Simulation summary

Calculations on the neutral point defect v_Ni in Al₅Ni (I4/mcm) (supercell size: 48 atoms) with TPSS yield a DOS within ~0.4 eV of E_F of 0.311 states/eV per atom. Calculations on the (112̄0) WNb₂CN₂ surface (P6̄m2) (t_film = 5.9 Å) with DFT-PBEsol yield a DOS within ~0.2 eV of E_F of 0.557 states/eV per atom. With DFT (r2SCAN), we obtain for Pb substituting for Ag (4-fold site) in Ag6GeSO8 (I41/amd) (1 in 12) a ΔE_sub of -1.39 eV. With DFT (r2SCAN), we obtain for the point defect W_Hf (6-fold site) in Hf₃Ge₂ (P4/mbm) (substitution level 1/18) a ΔE_sub of 1.82 eV. Calculations on the neutral point defect Hᵢ in WNb₃O₆ (P1) (supercell size: 30 atoms) with DFT (r2SCAN) (remark: doubtful: the cells may differ in a second way, such as a distortion that only some of them made, so their differences needn't come from the stated change) yield a displacement d_max of the most displaced host atom of 0.428 Å. With RS-DDH, we obtain for TaLaBa₂O₆ (C2/m) a theoretical largest gap near E_F of 5.726 eV and a theoretical occupied-unoccupied gap of 5.726 eV. Calculations on the (112̄0) NaF₃ surface (R3̄m) (t_film = 5.6 Å) with hybrid DFT (HSE06) yield a theoretical band gap E_g of 4.24 eV. Calculations on the (110) InAg₄Sc₅ surface (P4/mmm) (t_film = 4.8 Å) with HSEsol yield a DOS within ~0.2 eV of E_F of 0.758 states/eV per atom. Calculations on Nb₄B₂SnAs (P6̄m2) with MACE-MPA-0 (machine-learned potential) (remark: without LO-TO splitting) yield an ω_max(Γ) of 490 cm-1. With BEEF-vdW, we obtain for a sheet of RuInI6 (C2) (1 layer) a largest atomic spin magnetic moment of 0.717 Bohr magnetons. With rMS-RPBEl, we obtain for the (101) In₂Ir₃V surface (P4/mmm) (t_film = 11.2 Å) (remark: doubtful: it includes the strain energy of another functional's geometry) a surface formation energy of 1.89 J m⁻². Calculations on a neutral P vacancy in Li2Ba2PSb (P-6m2) (24-atom cell) with DFT (r2SCAN) yield a theoretical largest gap near E_F of 0.247 eV and a theoretical occupied-unoccupied gap of 0.000 eV.